Calculated properties

Ba4Zn3AgGe4 (I-42m)
functional: optB88-vdW
lowest zone-centre optic mode frequency (negative when imaginary): 56.14 cm^-1

Ba2SiSe4 (P21/m)
functional: r2SCAN+D3(BJ)-ATM
formation energy per atom: -1.7 eV/atom

Fr2AgScBr2Cl4 (I4/mmm)
functional: DFT (PBEsol)
V/N: 29 A^3/atom

Ca2HfNbSb4 (P2/m)
functional: rVV10
calculated bandgap: 0.0 eV

Au8Mn3Cu (C2/m)
functional: HISS
remark: doubtful: the cell and its end members may not have kept one structure
mixing enthalpy with respect to I4/mmm Au2Cu and I4/mmm Au2Mn: 21.15 meV per atom

Cs2Cd2OSe2 (C2/m)
functional: r2SCAN meta-GGA
orientationally averaged effective hole mass (harmonic average): 0.750 mₑ

RbLiSnCl6 (P312)
functional: r2SCAN+D3(BJ)
V/N: 29 A^3/atom

SrO2 (Cmcm), on the lattice of CaO2
functional: HSE06 hybrid DFT
calculated lowest direct bandgap: 5.194 eV

RbZn4P2As (P4/mmm)
functional: HSE06 hybrid DFT
calculated bandgap: 1.0 eV

BiSbSTe2 (P2/m)
functional: PET-OMat-S+D3(BJ) (machine-learned potential)
G_Hill: 19.19 GPa
VRH-averaged elastic modulus E: 48.86 GPa
maximum zone-centre phonon frequency ω_max of the modelled cell: 202.9 cm^-1
Voigt-Reuss-Hill Poisson ratio ν_VRH: 0.273

famatinite-type Cu3SbSe4
functional: HSE06 hybrid DFT
remark: doubtful
calculated lowest direct bandgap: 0.262 eV
expt.: band gap = 0.3 eV (direct, approximate)

AgBeAs (P63/mmc)
functional: BEEF-vdW
remark: doubtful: the gap is so narrow that the bands may be crossed or inverted
calculated bandgap: 0.0 eV

CsRb4I2Cl3 (Immm)
functional: r2SCAN+D3(BJ)-ATM
electron effective mass m*: 0.41 mₑ

NaLiAl2O4 (R-3m), 1 + 1 superlattice
functional: DFT-LDA
V/N: 8 A^3/atom

In4Te3N (Pm-3m)
functional: DFT-LDA
DOS near EF (about ±0.4 eV): 0.424 states/eV per atom

Sn6S3Te2Se (Cm)
functional: PET-MAD-S 1.6 (machine-learned potential)
isotropic aggregate VS: 1.682 km/s
θD from the mean sound velocity: 182.0 K